crystal, space group, system, functional, remark, result, measured
K2TaNbO6, R3m, -4.5% biaxial strain in the (11-20) plane, SevenNet-l3i5 (machine-learned potential), -, strain energy E_s 51.22 meV per atom; direction-averaged in-plane stress σ_ip (positive for tension) -15.10 GPa, -
Cu3In2AlO6, C2/m, +4.5% uniaxial strain along [001], DFT-PBE, doubtful, hole eff. mass (directional harmonic avg.) 1.849 mₑ, -
Si, #206, -, GFN1-xTB (tight binding), -, K_0 71 GPa, "bulk modulus 117 GPa (Si-III (bc8), pressure derivative fixed at 5, compression)"
Fe3TlTe3, #176, +1% uniaxial strain along [0001], DFT-PBEsol, -, mean transverse normal strain -0.290 %, -